Calculated properties

DFT (PBEsol) gives BaI3Rb (Pnma) a hole mass (harmonic mean over directions) of 0.924 m_e.

DFT (PBEsol) predicts that an isolated sheet of Al2GaIn3Se4Te2 has a hole mass (harmonic mean over directions) of 0.243 m_e and an energy of mixing from In5GaTe2Se4 and Al5GaTe2Se4 as such sheets of 2.290 meV/atom.

DFT (PBE) predicts that InAlN2 (P3m1) has a hole mass (harmonic mean over directions) of 0.386 m_e.

r2SCAN meta-GGA gives GeO7Sc2Si (Cm) (remark: doubtful) a hole mass (harmonic mean over directions) of 2.942 m_e.

PBE+D3 predicts that In3Sb3SeS8 (Cm) (remark: doubtful) has a hole mass (harmonic mean over directions) of 0.940 m_e.

r2SCAN+rVV10 predicts that an isolated sheet of AgP2SbSe6 (C2) (2 layers) has a hole mass (harmonic mean over directions) of 1.010 m_e.

PBE+D3 gives an isolated sheet of ordered In0.5Ga0.5Se0.5Te0.5 (P3m1) (2 layers) a hole mass (harmonic mean over directions) of 1.614 m_e.

r2SCAN+rVV10 gives ordered PbSe0.375S0.125Te0.5 (R-3m) a hole mass (harmonic mean over directions) of 0.109 m_e.

RPBE predicts that K2Bi2SnS6 (P-31m) (remark: doubtful) has a hole mass (harmonic mean over directions) of 0.736 m_e.

DFT (PBEsol) gives AsSSe2Tl3 (Cm) a hole mass (harmonic mean over directions) of 0.293 m_e, a highest zone-centre vibration of the computed cell of 335.2 cm⁻¹ and an energy of mixing from Tl3AsSe3 and Tl3AsS3 in the R3m structure of 1.768 meV/atom.

DFT (PBE) gives ordered Mg0.5Cd0.25Zn0.25O (R-3m) (remark: doubtful) a hole mass (harmonic mean over directions) of 1.089 m_e.

DFT (PBEsol) gives InO6Sc2Y (R3) (remark: doubtful) a hole mass (harmonic mean over directions) of 1.746 m_e.

r2SCAN meta-GGA predicts that Ge3S3Sb2Te3 (Cm) has a hole mass (harmonic mean over directions) of 0.159 m_e.

revPBE+D3 predicts that MgZnAl4O8 (F-43m) (remark: doubtful) has a hole mass (harmonic mean over directions) of 1.062 m_e.

PBE+D3(BJ) gives a sheet of BiTeI (P3m1) (3 layers) a hole mass (harmonic mean over directions) of 0.934 m_e.

DFT (PBE) predicts that Cl3GeRb (P2_1/m) (remark: doubtful) has a hole mass (harmonic mean over directions) of 1.840 m_e.

PBE+D3 predicts that Al7As2P3Sb2 (P1) has a hole mass (harmonic mean over directions) of 0.319 m_e.

PBE+D3(BJ) predicts that Cl18GePb3Si2 (R32) (remark: doubtful) has a hole mass (harmonic mean over directions) of 3.374 m_e.

PBE+rVV10L predicts that a sheet of 3R-WS2 (R3m) (3 layers) has a hole mass (harmonic mean over directions) of 0.779 m_e.

DFT (PBE) predicts that K2NaNb3S9 (P3m1) has a hole mass (harmonic mean over directions) of 0.687 m_e.

optB88-vdW gives O3PdSe (P2_1/m) a hole mass (harmonic mean over directions) of 2.096 m_e.

DFT (PBEsol) predicts that AlGa2O6Sc (R3) (remark: doubtful) has a hole mass (harmonic mean over directions) of 1.814 m_e.

DFT (PBEsol) predicts that ordered K0.5Rb0.5Mg2AsS (C222) (remark: doubtful) has a hole mass (harmonic mean over directions) of 1.546 m_e.

DFT-LDA predicts that a sheet of Ge4NF4Cl (Cm) (2 layers) (remark: doubtful) has a hole mass (harmonic mean over directions) of 2.200 m_e.

r2SCAN meta-GGA gives K2Ag2TiTe4 (P42/mcm) (remark: doubtful) a hole mass (harmonic mean over directions) of 0.439 m_e.

r2SCAN meta-GGA gives ordered Sc0.4In0.2Al0.2Ga0.2N (Imm2) a hole mass (harmonic mean over directions) of 0.484 m_e.

GLLB-SC gives Cd6SeTe5 (Cm) a hole mass (harmonic mean over directions) of 0.247 m_e.

vdW-DF-cx predicts that Al2InN6Sc3 (Cm) has a hole mass (harmonic mean over directions) of 0.602 m_e.

r2SCAN meta-GGA gives ordered InP0.75Sb0.25 (P-43m) a hole mass (harmonic mean over directions) of 0.091 m_e, a shear modulus (Hill average) of 30.47 GPa, a Young's modulus (Hill average) of 78.30 GPa, an elastic constant C11 of 87.84 GPa, an elastic constant C12 of 47.08 GPa and an elastic constant C44 of 39.90 GPa.

PBEsol+D3 predicts that ILiO4 (I4_1/a) (remark: doubtful: it relaxed to a cell whose proportions differ from the given one's by over 8%) has a hole mass (harmonic mean over directions) of 4.292 m_e, a shear modulus (Hill average) of 10.27 GPa, a Young's modulus (Hill average) of 28.47 GPa, an elastic constant C11 of 69.98 GPa and an elastic constant C12 of 38.72 GPa.

r2SCAN meta-GGA predicts that ordered CsPbBr0.5Cl2.5 (I4/mmm) has a hole mass (harmonic mean over directions) of 0.211 m_e.

DFT-LDA gives Hf2O2STe (P2_1) a hole mass (harmonic mean over directions) of 0.541 m_e.